{"compound": "Ga3BN3P", "space_group": "P3m1", "system": "(11-20) surface, 6.4 Å film", "method": "HSE06 hybrid DFT", "surface energy per unit area [J/m^2]": 1.4}
{"compound": "Ag3Sn4", "space_group": "C2/m", "system": "(001) surface, 16.6 Å film", "method": "r2SCAN+SOC", "remark": "doubtful: it includes the strain energy of another functional's geometry", "surface energy per unit area [J/m^2]": 0.6}
{"compound": "ordered Ta₀.₅Nb₀.₅Mo (010) surface", "space_group": "Cmm2, orthorhombic", "system": "9.2 Å thick", "method": "r2SCAN+SOC", "density of states within about 0.2 eV of the Fermi energy [states/eV per atom]": 0.826}
{"compound": "In2Si2O7", "space_group": "Fd-3m", "method": "vdW-DF", "remark": "doubtful: it includes the strain energy of another functional's geometry", "enthalpy of formation [eV atom⁻¹]": -2.2}
{"compound": "Cu₃CaS₃", "space_group": "R3̄, rhombohedral", "system": "neutral S self-interstitial, periodic cell with 28 atoms", "method": "vdW-DF-C09", "density of states within about 0.4 eV of the Fermi energy [states/eV per atom]": 0.536}
{"compound": "Sn₂In₆Au₇", "space_group": "R3, rhombohedral", "method": "vdW-DF3-opt2", "density of states within about 0.4 eV of the Fermi energy [states/eV per atom]": 0.397}
{"compound": "ordered Li₃As₀.₅Sb₀.₅", "space_group": "P6̄m2, hexagonal", "system": "neutral vacant Li site (next to 3 Sb), 24-atom supercell, referenced to the pure elements", "method": "SevenNet-l3i5 (machine-learned potential)", "E_f [eV]": 1.1}
{"compound": "PdCo₆", "space_group": "R3̄m, rhombohedral", "system": "substitutional Ir impurity at the Co site (site 1 of 3), 16.7% Ir substitution", "method": "GGA-PBEsol", "density of states within about 0.4 eV of the Fermi energy [states/eV per atom]": 1.209, "near-E_F spin polarization [%]": -45.02, "total spin magnetic moment of the cell [μ_B]": 9.003, "maximum site-projected spin moment [μ_B]": 1.808}
{"compound": "AlCoIrTi", "space_group": "P4mm, tetragonal", "system": "substitutional Ni impurity at the Ir site, site fraction 1/8", "method": "HSE06 hybrid DFT", "remark": "doubtful: it includes the strain energy of another functional's geometry", "ΔE_sub [eV]": 1.0}
{"compound": "Ga₂AlLi₃O₆", "space_group": "C2/m, monoclinic", "system": "neutral vacant Li site (site 2 of 2), periodic cell with 36 atoms", "method": "DFT-LDA", "total spin magnetic moment of the cell [μ_B]": 0.967, "maximum site-projected spin moment [μ_B]": 0.110}
{"compound": "InGa2AlO6", "space_group": "R-3", "system": "(11-20) surface, 10.3 Å film", "method": "TM", "remark": "doubtful: it includes the strain energy of another functional's geometry", "surface energy per unit area [J/m^2]": 1.5}
{"compound": "CuCo₄", "space_group": "R3̄m, rhombohedral", "method": "DFT-LDA", "total magnetic moment per atom [Bohr magnetons per atom]": 1.2}
{"compound": "SnLiRbCl₆ (112̄0) surface", "space_group": "P312, trigonal", "system": "13.0 Å thick", "method": "HSE12", "CBM depth below vacuum [eV]": 4.4}
{"compound": "Ti₆Ge₂Si", "space_group": "P31m, trigonal", "system": "substitutional Sb impurity at the Si site, site fraction 1/6", "method": "OFR2", "density of states within about 0.4 eV of the Fermi energy [states/eV per atom]": 0.687}
{"compound": "NbGeTe₄", "space_group": "Cmc2₁, orthorhombic", "system": "free-standing 2D crystal, number of layers: 1", "method": "r2SCAN meta-GGA", "work function Φ [eV]": 4.5}
{"compound": "ordered WS₁.₅Se₀.₅", "space_group": "P3m1, trigonal", "system": "neutral H interstitial, periodic cell with 24 atoms", "method": "r2SCAN+D3(BJ)", "remark": "doubtful", "total spin magnetic moment of the cell [μ_B]": 0.440, "maximum site-projected spin moment [μ_B]": 0.076}
{"compound": "Ga₂In₅P₄As₃", "space_group": "Cm, monoclinic", "method": "r2SCAN meta-GGA", "calculated largest gap near E_F [eV]": 0.261, "calculated E_LUMO − E_HOMO [eV]": 0.261}
{"compound": "Pd₃Ba₈P", "space_group": "R3̄m, rhombohedral", "system": "substitutional S impurity at the P site, site fraction 1/4", "method": "r2SCAN meta-GGA", "ΔE_sub [eV]": -1.7}
{"compound": "W3MoS4Te4", "space_group": "Cm", "system": "sheet, 1 layer", "method": "r2SCAN+rVV10", "mean nearest-neighbor separation [Å]": 2.525, "thickness between the outermost atoms [Å]": 3.683, "a [Å]": 3.353, "b [Å]": 11.56}
{"compound": "NiPt₅Ge₃", "space_group": "Cm, monoclinic", "system": "neutral vacant Ge site (next to 2 Ni and 7 Pt), periodic cell with 27 atoms", "method": "r2SCAN meta-GGA", "density of states within about 0.4 eV of the Fermi energy [states/eV per atom]": 0.507}
{"compound": "Mo₂WTaN₄", "space_group": "P3̄m1, trigonal", "system": "neutral H interstitial, periodic cell with 32 atoms", "method": "DFT-LDA", "density of states within about 0.4 eV of the Fermi energy [states/eV per atom]": 0.360}
{"compound": "Ni₆Sc₂Si", "system": "film with its surfaces parallel to the (0001) planes, slab thickness of about 11 Å, indexed in the ordered cell, Ni atoms nearest the surface replaced with Pd", "method": "HISS", "work function Φ [eV]": 4.4}
{"compound": "Ga₂CrSb₂ (010) surface", "space_group": "Ibam, orthorhombic", "system": "17.5 Å thick", "method": "optB86b-vdW", "density of states within about 0.2 eV of the Fermi energy [states/eV per atom]": 0.183, "near-E_F spin polarization [%]": 24.26, "maximum site-projected spin moment [μ_B]": 2.007}
{"compound": "ReB2-type RuB₂ (101̄0) surface", "system": "10.0 Å thick", "method": "r2SCAN+rVV10", "remark": "doubtful: it includes the strain energy of another functional's geometry", "surface energy per unit area [J/m^2]": 2.7}